{"compound": "Ti2NbMoSe8", "space_group": "P1", "system": "Sb substituting for Se (site 1 of 4), 1 in 32", "method": "rVV10", "density of states within about 0.4 eV of the Fermi energy [states/eV per atom]": 0.572}
{"compound": "HfWTi2O8 (1 0 0)", "space_group": "Cmmm, #65", "system": "9.9 Å thick film", "method": "GGA-PBEsol", "remark": "doubtful: the cells may differ in a second way, such as a distortion that only some of them made, so their differences needn't come from the stated change", "density of states within about 0.2 eV of the Fermi energy [states/eV per atom]": 0.484}
{"compound": "Al6C3N2", "space_group": "R-3m, #166", "system": "tungsten on the aluminum site (next to 1 N), 1-in-24 replacement", "method": "HSE06", "computed E_LUMO − E_HOMO [eV]": 0.000}
{"compound": "MgCdSe2", "space_group": "P-4m2, #115", "system": "antimony on the selenium site, 1-in-16 replacement", "method": "GGA-PBEsol", "total spin moment m_s of the cell [μB]": 1, "largest local magnetic moment (spin contribution) [μB]": 0.254}
{"compound": "Sr2TiPbO6", "space_group": "P2_1/c, #14", "system": "nitrogen on the oxygen site (site 2 of 3), 1-in-24 replacement", "method": "r²SCAN", "cell length a [Å]": 5.729, "length of lattice vector b [Å]": 5.741, "cell parameter along the c axis [Å]": 9.925, "mean dopant-site bond length (CN = 2) [Å]": 2.094, "change in average atomic volume [%]": 0.653}
{"compound": "BaLa2Se3", "space_group": "P-3m1, #164", "system": "chlorine on the selenium site (next to 3 Ba and 3 La), 1-in-12 replacement", "method": "GGA-PBEsol", "ΔE_sub [eV]": 0.3}
{"compound": "La4AgAl", "space_group": "P4/mmm, #123", "method": "r²SCAN", "cell length a [Å]": 3.915, "cell parameter along the c axis [Å]": 11.87, "density [g/cc]": 6.303, "mean nearest-neighbour distance [Å]": 3.280, "shortest nearest-neighbor distance [Å]": 3.265}
{"compound": "Ti6RuSi11", "space_group": "P1, #1", "system": "distant pair", "method": "r²SCAN", "closest separation of the Ru atom pair [Å]": 3.969}
{"compound": "Cs2VF4 (1 0 0)", "space_group": "I4/mmm, #139", "system": "4.2 Å thick film", "method": "GGA-PBEsol", "remark": "not the ground state", "ionization potential (IP) [eV]": 0.7}
{"compound": "Ni2AsSe2", "space_group": "P6_3/mmc, #194", "method": "LDA", "remark": "doubtful: it includes the strain energy of another functional's geometry", "enthalpy of formation [eV/atom]": -0.3}
{"compound": "FeMoCo16", "space_group": "C2/m, #12", "method": "EAM (force field)", "polycrystalline transverse sound velocity [km s⁻¹]": 2.358, "θ_D from elastic constants [K]": 351.1}
{"compound": "Rh2Pd (0001)", "space_group": "P-3m1, #164", "system": "13.2 Å thick film", "method": "WC", "density of states within about 0.2 eV of the Fermi energy [states/eV per atom]": 1.932}